- amorphous In-Ga-Zn oxide (In:Ga:Zn = 2:3:1), In atom (with a share of the trapped electrons; neighbours O at 2.14, 2.15, 2.18 and 2.19 Å; nearest metal Ga at 2.68 Å; 1.75 Å from the defect) at an O vacancy (charge 0; the missing O was bonded to 1 In and 2 Ga; nearest metals Ga at 1.6 Å, In at 1.7 Å, Ga at 2.2 Å, Zn at 2.9 Å and In at 3.1 Å): r2SCAN ΔSCF (remark: not checked against measurements; a learned potential made the glass) In 3d BE shift vs. mean In BE of the defect-free film -0.22 eV
- MgO (magnesia) (Fm-3m, cubic), C incorporated on the O sublattice, N↑ − N↓ equivalent to 1 μB at q = -1 and 0 μB at q = -2: HSE06 configuration coordinate displacement ΔQ for the -1/-2 transition 1.21 amu^½ Å, ΔR_max between charge states -1 and -2 0.07 angstrom